Calculated properties

Within DFT-LDA, delafossite AgInO<sub>2</sub> (R-3m, no. 166) (-3% biaxial strain in the (11-20) plane) is found to have a hole effective mass m<sub>h</sub>* harmonically averaged over directions of 0.816 mₑ. C<sub>4</sub>Cl<sub>3</sub>CoO<sub>4</sub>Pb (R3, no. 146) was studied in HSE06+D3, where its electron effective mass equals 2.64 mₑ. Within r2SCAN meta-GGA, TiCo4Ir3 (I4/mmm) (at 9 GPa) (remark: doubtful: it relaxed to a cell whose proportions differ from the given one's by over 8%) is found to have a magnetization M of 1.13 μB per atom. Au<sub>4</sub>Si<sub>3</sub>Sb (I4/mmm, no. 139) was studied in BEEF-vdW, where its electronic DOS in a window of about ±0.2 eV centered on the Fermi energy equals 0.424 states/eV per atom.